Computed values

tetragonal Hf₂ZrTi₂N₅ (I4/mmm), (110)-oriented surface, 8.8 Å slab by PET-MAD-S 1.6 (machine-learned potential) -> surface formation energy 1.36 J/m^2
MoPt2-type VPt2 (Immm), (010) surface, 7.6 Å film by r2SCAN meta-GGA -> work function 4.80 eV
orthorhombic ZrTiSi₄ (Pmmn), (010)-oriented surface, 3.6 Å slab by DFT-LDA (remark: doubtful) -> electronic density of states near the Fermi level (within about 0.2 eV) 0.456 states/eV per atom
cubic LiAg₂Ga (Fm-3m), cadmium at the silver position (CdAg), substituted fraction x = 1/16 by PET-OMat-S (machine-learned potential) -> substitution energy 0.11 eV
VMoSTe3 (P3m1), I substituting for Te (site 2 of 3), 1 in 12 by DFT-LDA -> electronic density of states near the Fermi level (within about 0.4 eV) 0.417 states/eV per atom, spin polarisation near the Fermi level -20.85 %, total spin moment m_s of the cell 2.665 μB, maximum site-projected spin moment 0.625 μB
Mg2ZnO3 (P-3m1) by HSE06+D3(BJ) -> theoretical max. energy gap near E_F 4.867 eV, theoretical energy separation between the highest filled and lowest empty states 4.867 eV
trigonal Li₂ZnSi₃ (P3m1), (11-20)-oriented surface, 6.1 Å slab by DFT (PBE) -> work function 4.38 eV
CsRbAu₂Se₂, (010)-oriented slab, slab thickness of about 11 Å, indexed in the ordered cell, Rb atoms nearest the surface replaced with Na by HSE06@PBE -> theoretical smallest direct gap 2.286 eV
rhombohedral scandium(III) oxide (Sc₂O₃) (R-3), (11-20)-oriented surface, 10.7 Å slab by DFT (PBE) (remark: doubtful: it includes the strain energy of another functional's geometry) -> surface formation energy 1.33 J/m^2
gamma-trigermanium tetranitride (Fd-3m), neutral nitrogen vacancy defect (VN), Ge-rich limit, 28-atom supercell by PBE+D3 (remark: doubtful: it includes the strain energy of another functional's geometry) -> formation energy E_f 2.28 eV
1T-titanium(IV) selenide, 2D form, number of layers: 3 by PBE+D3(BJ) -> cleavage energy 0.60 J/m^2
PVO4 (I-4), (100) surface, 5.2 Å film by DFT (PBE) -> total magnetic moment per atom 0.33 μB/atom
Ni3Al4 (C2/m), (001) surface, 4.5 Å film by BLYP -> work function 3.72 eV
orthorhombic W₂MoSi₆ (C222), manganese at the molybdenum position (MnMo), substituted fraction x = 1/4 by r2SCAN meta-GGA -> substitution energy 1.27 eV
tetragonal RuIrO₄ (P-42₁m), neutral oxygen vacancy defect (VO) (next to 2 Ir and 1 Ru), 24-atom supercell by r2SCAN meta-GGA -> average outward breathing displacement of the defect's nearest neighbours -0.145 Å, maximum atomic displacement in the host lattice 0.244 Å
V4GeS8 (I-4m2), neutral V vacancy, 26-atom cell by DFT (PBE) -> average outward breathing displacement of the defect's nearest neighbours -0.004 Å, maximum atomic displacement in the host lattice 0.123 Å